DFT results

Within PBE0-D3(BJ)//ωB97X-D3(BJ), the gas-phase dissociative ionization e⁻ + Rh(C5Me5)(cod) → Rh(C5Me5) + cod⁺ + 2 e⁻ (cod: 1,5-cyclooctadiene) (remark: not checked against measurements; the double hybrid and the other functionals disagree) is found to have a thermochemical threshold E_th(0 K) of 12.17 eV.

An O atom (bonded to 1 In, 2 Ga and 1 Zn at 1.92 to 2.17 Å) in amorphous phase of In-Ga-Zn-O with 1:3:2 cation stoichiometry (defect-free, quenched sample 4) was studied in LAK on r2SCAN geometries (remark: such values missed their lab check; a learned potential made the glass), where its nuclear quadrupole coupling constant C_Q of ¹⁷O equals -3.76 MHz.

Within RPBE//rev-vdW-DF2, CH3NC(CH3)NCH2 adsorbed on Rh(111) (remark: the same calculation in rev-vdW-DF2 missed its lab check on binding energies) is found to have a Gibbs adsorption energy within the harmonic approximation at 200 °C and 10 Pa of 0.10 eV, a Gibbs adsorption energy within the harmonic approximation at 300 °C and 10 Pa of 0.40 eV and a Gibbs adsorption energy within the harmonic approximation at 400 °C and 10 Pa of 0.69 eV.

the gas-phase DEA reaction WOBr3 + e⁻ → WBr3⁻ + O was studied in r2SCAN-D4//ωB97X-D3(BJ) (remark: not checked against measurements), where its thermochemical threshold E_th(0 K) equals 5.33 eV.

solid Nb(C8H5F3NO)(OiPr)4 (C8H5F3NO has SMILES [O-]C(=Cc1ccccn1)C(F)(F)F) (molecular crystal, space group P21/c, 4 formula units per primitive cell) was studied in PBE0-D4//rev-vdW-DF2 (remark: the same calculation in rev-vdW-DF2 missed its lab check on differences between like compounds), where its E_sub (no ZPE or thermal corrections) equals 118.0 kJ mol⁻¹, its sublimation enthalpy at 298 K, estimated as the static lattice energy magnitude minus 2RT equals 113.0 kJ mol⁻¹ and its D4 dispersion correction to the static sublimation energy equals 130.0 kJ mol⁻¹.

C2H5(ads) → C2H4(ads) + H(ads) on CoSi(100) with mixed Co/Si termination was studied in rev-vdW-DF2 (remark: this method missed its lab check), where its reaction barrier measured from the adsorbed reactant equals 0.64 eV.

An In atom (with a share of the trapped electrons; neighbours O at 2.11, 2.15, 2.42 and 2.63 Å; nearest metal Zn at 2.56 Å; 1.63 Å from the defect) at an O vacancy (charge 0; the missing O was bonded to 1 In and 3 Zn; nearest metals In at 1.6 Å, Zn at 1.8 Å, Zn at 2.3 Å, Zn at 2.4 Å and Ga at 3.6 Å) in amorphous In-Ga-Zn oxide (In:Ga:Zn = 1:1:2) was studied in LAK ΔSCF on r2SCAN geometries (remark: not checked against measurements; a learned potential made the glass), where its ΔE_B(In 3d) with respect to the pristine-film In average equals -0.10 eV.

A Hf atom (bonded to 5 O at 1.97 to 2.29 Å and 1 N at 2.75 Å; bonded to the added N; 2.7 Å into the monoclinic HfO2(001) from the electrode's outer plane) at interstitial N (0.4 Å outside the electrode's outer plane) in a stack of m-phase HfO2(001) contacted on both sides by Ti3AlC(001) was studied in r2SCAN ΔSCF (remark: atoms' shifts narrowly missed their lab check; one small model of the interface; the stack's own moments are left out; without the defect, a final state screened by an electron from the metal, up to 1 eV under the poorly screened one; a final state screened by an electron from the metal, up to 1 eV under the poorly screened one; the frozen core made Hf's shifts 21% too large in test molecules), where its Hf 4f core-level shift (CLS) referenced to the same atom in the defect-free cell equals 0.29 eV.

CuAu3 in Pm-3m, #221 (r2SCAN structure) was studied in PBEsol + Boltzmann transport with a constant mean free path (remark: not checked against measurements), where its [ρ(B) − ρ(0)]/ρ(0) (orbital, B ⊥ J, mean of three axes, Bλ = 100 T nm) equals 3.1 %, its [ρ(B) − ρ(0)]/ρ(0) (orbital, B ⊥ J, mean of three axes, Bλ = 1000 T nm) equals 55 %, its relative resistivity change from orbital motion in a longitudinal magnetic field, averaged over three axes at Bℓ = 100 T nm equals 0.64 % and its relative resistivity change from orbital motion in a longitudinal magnetic field, averaged over three axes at Bℓ = 1000 T nm equals 12 %.

Within r2SCAN+rVV10, CF4/Cu(111), clean surface (coverage 1.14 per nm², intact) is found to have an E_def,surf of 0.00 eV, an adsorbate preparation energy of 0.00 eV, an interaction energy of adsorbate and substrate frozen in their adsorbed geometries of -0.21 eV, a non-local van der Waals contribution to the adsorption energy of -0.17 eV, a ΔZPVE upon adsorption of 0.01 eV and an ω_max of the adsorbate (harmonic) of 1244 cm-1.

An O atom (bonded to 2 In and 1 Ga at 1.83 to 2.12 Å) (the higher in coupling of 2 such) in amorphous indium gallium oxide with an atomic In:Ga ratio of 1:1 (defect-free, quenched sample 4) was studied in r2SCAN with semicore states (remark: such values missed their lab check; a learned potential made the glass), where its nuclear quadrupole coupling constant C_Q of ¹⁷O equals 4.91 MHz.

Within HSE06, the N_C–O_i pair in 4H-carborundum (4H polytype, charge 0, spin 1/2, on the quasi-cubic site of C, about Cs symmetry, nucleus: C with 4 Si at 1.88 to 1.91 Å, 3.51 Å from the atom with the most spin, mean of 2 alike) (remark: this charge is never the stable one) is found to have a principal ¹³C hyperfine coupling constant of smallest magnitude of 17.7 MHz, an A(¹³C) principal value (second largest in magnitude) of 18.0 MHz, a ¹³C hyperfine principal value A_zz (largest in magnitude) of 18.6 MHz and a core spin-polarisation contribution to the ¹³C Fermi contact term of 0.56 MHz.

Within rev-vdW-DF2//r2SCAN+rVV10, the etch step (*Si)SiI3 + H(g) → *Si• + SiHI3(g) (H• breaking the last Si-Si back bond) on H-terminated Si(111) with one H per top-layer Si atom (1.15 nm² cell) (remark: r2SCAN+rVV10 missed its lab check on barriers; no saddle was found; semilocal DFT tends to lower or remove radicals' barriers; the barrier from the intact adsorbed state is unknown) is found to have an overall barrier including desorption (largest rise from any state to a later one) of 0.45 eV.

HfNiAl in P-62m, #189 (r2SCAN structure) was studied in r2SCAN+SOC + Boltzmann transport with a constant mean free path (remark: not checked against measurements), where its [ρ(B) − ρ(0)]/ρ(0) (orbital, B ⊥ J, mean of three axes, Bλ = 100 T nm) equals 1.2 %, its [ρ(B) − ρ(0)]/ρ(0) (orbital, B ⊥ J, mean of three axes, Bλ = 1000 T nm) equals 34 %, its relative resistivity change from orbital motion in a longitudinal magnetic field, averaged over three axes at Bℓ = 100 T nm equals 0.47 % and its relative resistivity change from orbital motion in a longitudinal magnetic field, averaged over three axes at Bℓ = 1000 T nm equals 13 %.

Within LAK on r2SCAN geometries, an O atom (bonded to 1 In, 1 Ga and 1 Zn at 1.89 to 2.10 Å) in amorphous phase of In-Ga-Zn-O with 4:2:3 cation stoichiometry (defect-free, quenched sample 5) (remark: such values missed their lab check; a learned potential made the glass) is found to have a nuclear quadrupole coupling constant C_Q of ¹⁷O of 4.64 MHz.

Within ωB97X-D3(BJ), gaseous Mo(NtBu)2Cl⁺ (singlet, cation of: bis(tert-butylimido)chloromolybdenum) is found to have a centre-to-ligand Mo–N distance of 1.692 Å, a distance between Mo and Cl of 2.236 Å, a Cl-Mo-N bond angle of 104 deg and a N–Mo–N valence angle of 109 deg.

ligand loss from Al(N(CH3)2)2Cl* to give Al(N(CH3)2)Cl* and N(CH3)2* on aluminum/rhodium-terminated RhAl(110) was studied in RPBE//rev-vdW-DF2, where its reaction barrier measured from the adsorbed reactant equals 0.67 eV and its TS energy vs. gas-phase reactant equals -0.44 eV.

the gas-phase dissociative electron attachment e⁻ + InMe2(NMe2) → InMe2⁻ + NMe2 was studied in r2SCAN-D4//ωB97X-D3(BJ) (remark: not checked against measurements), where its thermochemical threshold E_th(0 K) equals 1.26 eV.

Within rev-vdW-DF2, the reaction Al(CH3CH(CH2)CH3)(Cp)* → Al(CH3CH(CH2)CH3)* + (Cp)* on Al/Ni-terminated NiAl(110) (remark: this method puts whole depositions too far uphill) is found to have a reaction energy with each species adsorbed separately of -0.13 eV.

Within HSE06 ΔSCF, an O atom (bonded to 2 Si at 1.69 to 1.70 Å with an angle of 151°; 5.3 Å into the amorphous SiO2 from the interface) in a stack of 4H-SiC(1-100) with an overlayer of SiO2 (remark: atoms' shifts narrowly missed their lab check; one small model of the interface) is found to have a core-level shift (CLS) of O 1s from its mean binding energy at interior sites of the amorphous SiO2 of 0.34 eV.

Within ωB97M-V/C-PCM//B3LYP-D4, In-As bond breaking by H2O in the water-solvated InCl2(H2O)-AsH2 cluster model of InAs (3 further explicit waters, in pure water, hydrolysis) (remark: this method missed its lab check; includes the metal's uptake of water; the metal may hold too few waters) is found to have a G_rel of the reactant complex (RC) at 25 °C, with the infinitely separated reactants set to zero of 10.6 kJ mol⁻¹, a G(TS1) − G(separated reactants) for H transfer at 25 °C of 99.7 kJ mol⁻¹, a free-energy change at 25 °C from the separated reactants to the intermediate with the bond unbroken and no new group besides water on the metal of 37.0 kJ mol⁻¹, a Gibbs energy of the In–As cleavage transition state (TS2) at 25 °C measured from the reactants at infinite separation of 44.6 kJ mol⁻¹ and a Gibbs free energy of the product complex relative to the separated reactants at 25 °C of 45.2 kJ mol⁻¹.

Within r2SCAN, Ta_i in ferroelectric lithium metaniobate (remark: the spin is unsure; a lower state may be missing; the guest may have taken a host atom's site) is found to have a number of unpaired spins in charge state +5 of 0.0.

Within r2SCAN-D4//ωB97X-D3(BJ), the reaction Ag(OH)(g) + e⁻ → Ag⁺(g) + OH(g) + 2e⁻ (remark: not checked against measurements) is found to have a thermochemical threshold E_th(0 K) of 10.11 eV.

Within HSE06 on r2SCAN geometries, an O atom (bonded to 1 In, 1 Ga and 1 Zn; 2.75 Å from the defect) at an O vacancy holding two H (charge 0; as two H on metals; the missing O was bonded to 2 In, 1 Ga and 1 Zn; nearest metals Ga at 1.7 Å, Zn at 2.0 Å, In at 2.2 Å, In at 2.6 Å and Zn at 3.3 Å) in InGaZnO4 (amorphous, quench rate = 3 K/ps) (remark: such values missed their lab check; a learned potential made the glass) is found to have a nuclear quadrupole coupling constant C_Q of ¹⁷O of 5.75 MHz.

Within PBE0-D3(BJ)//ωB97X-D3(BJ), the gas-phase dissociative electron attachment e⁻ + Si(nPr)Cl2 → SiCl2⁻ + nPr (remark: not checked against measurements) is found to have a thermochemical threshold E_th(0 K) of 0.73 eV.

Within r2SCAN+rVV10//rev-vdW-DF2, cyclo[CH(CH3)CH2CH2CH2CH2] adsorbed on Si-terminated ZrSi2(021) (axes c < a < b) (remark: the same calculation in rev-vdW-DF2 missed its lab check on binding energies) is found to have a Gibbs adsorption energy within the harmonic approximation at 200 °C and 10 Pa of 0.72 eV, a Gibbs adsorption energy within the harmonic approximation at 300 °C and 10 Pa of 0.97 eV and a Gibbs adsorption energy within the harmonic approximation at 400 °C and 10 Pa of 1.21 eV.

Y_Sn in tetragonal rutile tin(IV) oxide (in its lowest form at each charge) was studied in HSEsol (remark: not checked against measurements), where its acceptor level (0/-) above E_v equals 0.46 eV, its d(E_T − E_V)/dp, 0/-1 level equals -2 meV/GPa and its d[E_C − ε(0/-1)]/dP equals 56 meV/GPa.

Within HISS, a Si dangling bond (backed by two Ge and one O) with added OH near the interface of HfO2/SiO2 on Si0.75Ge0.25(001) strained to Si (0.4 Å into the Si0.75Ge0.25 from interface 4, the lower (001) face of Si0.75Ge0.25 against SiO2) (remark: one site in one model; the site was built around H, so may be tight; a lower structure may be missing; not checked against measurements) is found to have a passivation reaction energy (negative if exothermic) exchanging atoms with O2 molecules and H2 molecules (Fermi level at mid-gap of Si0.75Ge0.25) of -5.06 eV and a passivation reaction energy (negative if exothermic) from H2O, releasing 1/2 H2 (Fermi level at mid-gap of Si0.75Ge0.25) of -2.30 eV.

Within ωB97M-V//r2SCAN+rVV10, Ti(OiPr)4 adsorbed on bare anatase TiO2(101) (coverage 0.52 per nm², intact) (remark: not checked against measurements; at best metastable, as a reacted form is lower in r2SCAN+rVV10) is found to have an E_ads (negative for stable adsorption) of -2.74 eV.

H on P's site in zinc-blende GaP in F-43m (neutral, H relaxed off the site, like an interstitial beside a vacancy, 1e20 defects/cm³) was studied in PBEsol (partly with r2SCAN force constants) + T-matrix and Boltzmann transport (remark: the same calculation in r2SCAN missed its lab check), where its loss of lattice thermal conductivity (LTC) at room temperature equals 69 % and its defect-induced thermal resistivity at room temperature equals 23 m K/kW.

Within r2SCAN+rVV10, the reaction Al-N + NH3 → Al-NH2 + H-N of one molecule with one Al-N bond in a-AlN (at one 1.9 Å bond picked as typical, with the attacked Al bonded to 4 N, and the leaving N to 4 Al at angles of 112°, 116° and 121° to the bond) (remark: barely checked against measurements; a learned potential made the glass; other bonds change too; probably about 0.2 eV too low, to judge by coupled cluster on molecules; the search is unsure in glasses with a metal; next to no barrier is left with zero-point energy; the attacked bond doesn't fully break) is found to have an activation energy relative to the molecule's lowest-energy state next to the bond of 0.10 eV.

Vacancy-mediated migration of W in HfN (hafnium(III) nitride) in Fm-3m, #225 (on Hf's site, paired with a vacancy of Hf) was studied in optB86b-vdW on r2SCAN geometries (remark: not checked against measurements), where its vacancy–solute binding energy, positive for attraction equals 0.18 eV.